CoPd2(001) (space group No. 12), slab thickness = 5.9 Å; DFT-HSE06; average DOS within approximately ±0.2 eV of the Fermi level: 0.254 states/eV per atom; spin polarization near the Fermi level: -21.02 %; max. atomic spin moment ms: 2.452 μ_B
Y3PdZn3Si2 (space group P-62m), (10-10) surface, 17.6 Å film; DFT-PBEsol; average DOS within approximately ±0.2 eV of the Fermi level: 0.480 states/eV per atom
CoPt2 (space group P-62m), (10-10) surface, 6.3 Å film; DFT-r2SCAN; average DOS within approximately ±0.2 eV of the Fermi level: 0.967 states/eV per atom; spin polarization near the Fermi level: -64.33 %; max. atomic spin moment ms: 2.352 μ_B
Sr3Al2SnGe (space group Imm2), (100) surface, 10.8 Å film; DFT-HSE06; average DOS within approximately ±0.2 eV of the Fermi level: 0.508 states/eV per atom
MoRh (space group P4/mmm), (110) surface, 9.6 Å film; MS0; average DOS within approximately ±0.2 eV of the Fermi level: 0.888 states/eV per atom
Ti3GaAl2, (100) film, about 8 Å thick ({112} on the underlying tetragonal axes), with Ge for the outermost Al; DFT-PBEsol; average DOS within approximately ±0.2 eV of the Fermi level: 1.013 states/eV per atom
LaRhNiSnSb(100) (space group No. 129), slab thickness = 4.4 Å; DFT-HSE06; average DOS within approximately ±0.2 eV of the Fermi level: 0.491 states/eV per atom
Au2AgZn(11-20) (space group No. 166), slab thickness = 8.6 Å; DFT-PBEsol (remark: doubtful); average DOS within approximately ±0.2 eV of the Fermi level: 0.245 states/eV per atom
TaGeSb(100) (space group No. 129), slab thickness = 9.3 Å; HISS+SOC; average DOS within approximately ±0.2 eV of the Fermi level: 0.365 states/eV per atom
SrCu (space group R-3m), (11-20) surface, 6.4 Å film; r2SCAN+SOC; average DOS within approximately ±0.2 eV of the Fermi level: 0.580 states/eV per atom
Y2ScRh3, (010) film, about 14 Å thick ({110} on the underlying cubic axes); DFT-HSE06 (remark: doubtful); average DOS within approximately ±0.2 eV of the Fermi level: 0.481 states/eV per atom
Fe4Co3PtNi2 (space group Amm2), (010) surface, 7.2 Å film; HISS; average DOS within approximately ±0.2 eV of the Fermi level: 0.139 states/eV per atom; spin polarization near the Fermi level: 38.87 %; max. atomic spin moment ms: 3.402 μ_B
Hf2NbC3 (space group No. 164); DFT-PBEsol; average DOS within approximately ±0.2 eV of the Fermi level: 0.265 states/eV per atom; Hill shear modulus: 206.1 GPa; E_VRH: 494.0 GPa; elastic stiffness constant C11: 540.9 GPa; elastic stiffness constant C12: 129.9 GPa; elastic stiffness constant C13: 149.9 GPa
BaLaTe2(11-20) (space group No. 166), slab thickness = 11.6 Å; r2SCAN+rVV10 (remark: doubtful); average DOS within approximately ±0.2 eV of the Fermi level: 0.559 states/eV per atom
Zr4TiC5 (space group I4/mmm), (110) surface, 9.2 Å film; DFT-PBEsol; average DOS within approximately ±0.2 eV of the Fermi level: 0.175 states/eV per atom
Zr2V3Pt (space group P63/mmc), (10-10) surface, 13.2 Å film; r2SCAN+SOC; average DOS within approximately ±0.2 eV of the Fermi level: 1.104 states/eV per atom
Sc3Se(110) (space group No. 82), slab thickness = 7.8 Å; optB88-vdW; average DOS within approximately ±0.2 eV of the Fermi level: 1.295 states/eV per atom
Ni2CuIn (space group No. 139); MS1; average DOS within approximately ±0.2 eV of the Fermi level: 0.390 states/eV per atom; ⟨vF⟩: 6.251 10⁵ m/s
Ta4Ru5Zn (space group No. 123); DFT-PBEsol (remark: doubtful); average DOS within approximately ±0.2 eV of the Fermi level: 0.817 states/eV per atom
Mg4Zr5 (space group I4/mmm), (100) surface, 18.8 Å film; DFT-r2SCAN; average DOS within approximately ±0.2 eV of the Fermi level: 1.067 states/eV per atom
HfCoSi3(100) (space group No. 65), slab thickness = 3.8 Å; DFT-r2SCAN; average DOS within approximately ±0.2 eV of the Fermi level: 0.792 states/eV per atom
Au3In2Sn, (010) thin film, about 8 Å thick, orientation given in the ordered crystal's axes, with bismuth in place of the outermost indium; MS-PBEl (remark: doubtful); average DOS within approximately ±0.2 eV of the Fermi level: 0.346 states/eV per atom
RhPd3(100) (space group No. 139), slab thickness = 7.7 Å; DFT-r2SCAN; average DOS within approximately ±0.2 eV of the Fermi level: 1.256 states/eV per atom; spin polarization near the Fermi level: -39.62 %; max. atomic spin moment ms: 1.291 μ_B
MgCu4P2(001) (space group No. 136), slab thickness = 3.7 Å; DFT-r2SCAN; average DOS within approximately ±0.2 eV of the Fermi level: 0.168 states/eV per atom
Ti4Ru (space group No. 166); DFT-PBEsol; average DOS within approximately ±0.2 eV of the Fermi level: 1.038 states/eV per atom
Pt5Pd3(110) (space group No. 123), slab thickness = 7.8 Å; optB88-vdW; average DOS within approximately ±0.2 eV of the Fermi level: 1.768 states/eV per atom
anti-ThCr2Si2-type Gd2BiO2(100), slab thickness = 3.9 Å; DFT-PBEsol (remark: doubtful); average DOS within approximately ±0.2 eV of the Fermi level: 0.515 states/eV per atom; spin polarization near the Fermi level: -34.99 %
V2NbTa2C5 (space group No. 139); DFT-HSE06; average DOS within approximately ±0.2 eV of the Fermi level: 0.370 states/eV per atom
Pd2Sn(10-10) (space group No. 189), slab thickness = 12.8 Å; DFT-r2SCAN; average DOS within approximately ±0.2 eV of the Fermi level: 0.296 states/eV per atom
Ba2Rh (space group P-3m1), (11-20) surface, 4.4 Å film; DFT-PBEsol; average DOS within approximately ±0.2 eV of the Fermi level: 1.003 states/eV per atom
Zr4WZn3 (space group P4/mmm), (110) surface, 4.7 Å film; DFT-PBEsol; average DOS within approximately ±0.2 eV of the Fermi level: 1.094 states/eV per atom
CaMg3 (space group P63/mmc), (10-10) surface, 11.7 Å film; DFT-r2SCAN (remark: doubtful); average DOS within approximately ±0.2 eV of the Fermi level: 0.591 states/eV per atom